crystal, space group, system, theory, calculated bandgap [eV], observed
CuAgHgSiS4, I-4, -, DFT-PBEsol, 0.39, -
Fe2Co(11-20) slab, P-3m1, 7.9 Å thick film, hybrid DFT (HSE06), 0.00, -
MgSc3Ni2, P4/mmm, -, hybrid DFT (HSE06), 0.00, -
ScZr3Cu4(110) slab, P4/mmm, 11.3 Å thick film, DFT-PBEsol, 0.00, -
Ru4NiAl5, C2/m, -, hybrid DFT (HSE06), 0.00, -
LaRhGeO, P4/nmm, "(100) surface, 8.2 Å film", hybrid DFT (HSE06), 0.16, -
CsSnBiI4Br2, Cc, -, r2SCAN50, 5.19, -
Hf2AlC MAX phase, -, -, HSEsol, 0.00, -
W2IrRh, -, "(110) thin film, ~8 Å thick, outermost Rh replaced by Co", HSEsol, 0.00, -
BaRhPtIn2(100) slab, P4/nmm, 4.6 Å thick film, HISS+SOC, 0.00, -
Ag16SiGe, C2/m, -, HSE12s, 0.00, -
CuIn2, Fm-3m, -, hybrid DFT (HSE06), 0.00, -
Pt12AlGa3, P-42m, -, BEEF-vdW, 0.00, -
ZrPtSSe3, Pm, "atomically thin sheet, layer count 3", sX-LDA, 0.48, -
MgTaPt2, P4/mmm, "(110) surface, 12.1 Å film", hybrid DFT (HSE06), 0.00, -
Bi2Pd(110) slab, Fm-3m, 14.3 Å thick film, DFT (LDA), 0.00, "bulk Bi2Pd (α, C2/m): band gap = 0 eV (a metal, no gap)"
LiSrAs, Pnma, -, hybrid DFT (HSE06), 1.69, -
Pt2AuZn, P4/mmm, -, hybrid DFT (HSE06), 0.00, -
WMoO6, Pm, -, r2SCAN+rVV10, 1.80, -
Zr6GeSb2, P-62m, -, r2SCAN+SOC, 0.00, -
Ti4MoC4(100) slab, I4/m, 6.8 Å thick film, DFT (r2SCAN), 0.00, -
Nb5Sn, Cmmm, -, r2SCAN+SOC, 0.00, -
GeSi3C, R-3m, -, hybrid DFT (HSE06), 0.00, -
CsK2I3, P-3m1, -, hybrid DFT (HSE06), 4.83, -